AlGaBaO4 (#5)
functional: r2SCAN
formation energy: -2.88 eV per atom